First-principles data

KTlLa4O4Te3 in Cmmm
functional: r2SCAN meta-GGA
average volume per atom: 25.2 Å^3/atom

Sc4Ni5Mg10O21 in C2/m
functional: HSE06 hybrid DFT
average volume per atom: 10.0 Å^3/atom